According to PBE, BiSbSe3 (space group Cc, #9) has a formation enthalpy of -0.24 eV atom⁻¹.
According to PBEsol, Sn2Pb2Se2TeS (space group P4/mmm, #123) (2 + 2 superlattice) has a formation enthalpy of -0.47 eV atom⁻¹.